First-principles data

With G0W0@r2SCAN (with r2SCAN's spin-orbit coupling added), we obtain for dibismuth triselenide (Bi2Se3) (P21/m, no. 11) a calculated Eg^dir (G0W0+SOC) of 0.92 eV and a calculated minimum direct gap minus fundamental gap from G0W0 with spin-orbit coupling of 0.10 eV.